Simulation summary

KLi5Se3 (P3m1) by r²SCAN+rVV10 => frequency of the lowest-lying optical mode 61 cm⁻¹, highest zone-centre phonon wavenumber with the longitudinal-optical (LO) correction 448 cm⁻¹, total bandwidth of hyperbolic dispersion 216 cm⁻¹
CuAg3Al9 (I4mm) by r²SCAN+rVV10 => largest principal value of the plasma frequency tensor 8.09 eV, plasma frequency anisotropy (ωp,max − ωp,min) 3.76 eV
NaZnBi (P4/nmm) by r²SCAN+rVV10, for the best-conducting or the mean polarisation (remark: above a zero of ε1 at 0.47 eV that is too damped to count) => energy of the first plasmon for the polarisation of highest conductivity or averaged over polarisations 12.31 eV
IBr2Cl (P2_1/m) by r²SCAN+rVV10 => V/N 32 Å³/atom
LiLaSbAs (P4/nmm) by GGA-PBEsol => electrical resistivity at 300 K 18 uOhm cm
wurtzite GaN, temperature: 300, carriers: holes, doping: 18 by r²SCAN => longitudinal elastic modulus (AMSET input) 349 GPa
PbBi (P4/mmm) by r²SCAN => calculated band gap Eg 0.0 eV
LiPa3S8 (Amm2) by r²SCAN => ε∞ 9.24
TiGeO4 (P2/c) by r²SCAN => crystal density 5.27 g/cc, cohesive energy 5.86 eV/atom
Zr2Ge2SbTe (P4mm) by r²SCAN => magnetic moment per atom 0.0 Bohr magnetons per atom
KPt3(CN)7 (Ama2) by r²SCAN => magnetic moment per atom 0.0 Bohr magnetons per atom
BaAu5 (P6/mmm) by GGA-PBEsol => crystal density 14.52 g/cc, density of states at the Fermi level 0.46 per eV per atom
tetradymite-type Sb2Te2Se (R-3m) by rev-vdW-DF2 => E_f -0.2 eV/atom
KNi2CoO6 (P-31m), temperature: 300 by Boltzmann equation in PET-MAD, on a structure that the potential relaxed and DFT didn't => relative coherence contribution to the lattice thermal conductivity at 300 K (BTE, machine-learned potential) 2 %, Γ_4ph/Γ_total of heat-carrying modes (300 K, BTE, ML potential) 8 %, phonon mean free path at which the normalized cumulative κL reaches 0.5 (BTE with an MLFF, T = 300 K) 41.6 nm
Li2ZrTe3 (C2/m) by r²SCAN => E_f -1.1 eV/atom
CaMg2AsN (P4/mmm) by r²SCAN => high-frequency dielectric constant ε∞ (r2SCAN) 10.51
Cs2UO4 (I4/mmm) by r²SCAN+rVV10 => crystal density 6.65 g/cc, E_compound − E_competing phases -110 meV atom⁻¹, cohesive energy 5.59 eV/atom; vs experiment: density 6.57 g/cm³ (ceramic, 298 K, theoretical density from X-ray lattice parameters, hot-pressed sample, powder XRD)
NaBiS2 (R-3m) by r²SCAN => E_f -0.9 eV/atom
RbCdIn7 (P4/mmm) by r²SCAN+rVV10 => volume-normalized absorption cross-section of a small spherical particle in water, averaged over λ = 700–1350 nm 2.1 μm² per μm³, volume-normalized absorption cross-section of a small spherical particle in water, averaged over λ = 400–700 nm 10.1 μm² per μm³
Cu2ZrIn (Fm-3m) by anisotropic Eliashberg theory in PBEsol => superconducting transition temperature from anisotropic Eliashberg theory 0.0 K
TiGeTe4 (Cmc2_1) by r²SCAN+rVV10 => m*_DOS,e 1.11 m0, effective electron mass mn* in the direction of lowest mass 0.37 m0, maximum directional electron effective mass 1.03 m0, interband spacing to the next-higher band at the electron band edge 0.00 eV, hole density-of-states effective mass 0.67 m0, minimum eigenvalue of the hole effective-mass tensor 0.39 m0
CsCl3 (R-3m) by G0W0 with spin-orbit coupling => calculated band gap Eg 5.3 eV
NaN3 (I4/mcm) by r²SCAN, of the electrons alone, at long wavelengths => RI 1.617, optical birefringence 0.282; vs experiment: NaN3 (R-3m): refractive index 1.38 (in the basal plane), size of the birefringence 0.36 (at 589 nm)
MgSnF6 (R-3) by r²SCAN+rVV10 => V/N 13 Å³/atom